Computed values

HfZrWN3 (space group Imm2), (010) surface, 6.7 Å film by LDA (remark: doubtful: it includes the strain energy of another functional's geometry) => surface energy 2.06 J/m²
O$_4$TiV (space group P$\bar{4}$2$_1$m, #113) by PET-OMat-S (machine-learned potential) (remark: without LO-TO splitting) => top optical phonon 756 cm⁻¹